Cd1 In1 Sr1 (P6_3/mmc) by DFT-r2SCAN => average volume per atom 29.6 Å³ per atom